Simulation summary

According to r2SCAN meta-GGA, tetragonal Sc3Pd2Cu in P4/mmm, tetragonal has a volume of 17.6 Å³ per atom.